First-principles data

r2SCAN+rVV10 run on CaZrBi (space group P4/nmm) finished: bulk modulus = 61 GPa